HSE06 on r²SCAN geometries gives an In atom (bonded to 5 O; to 4 O without the defect; 2.98 Å from the defect) at interstitial H (charge -1; as a hydroxyl; nearest metals Ga at 2.6 Å, Ga at 2.7 Å, Zn at 2.8 Å, In at 2.9 Å and In at 3.0 Å) in reduced-density amorphous InGaZnO4 (ρ = 5.53 g cm⁻³) (remark: such values missed their lab check, which had only other elements; a learned potential made the glass; metals trap two of the electrons, and in HSE06 such forms are almost never as stable as charge +1; includes a lasting rearrangement of the glass) a quadrupole coupling C_Q of ¹¹⁵In of -183 MHz.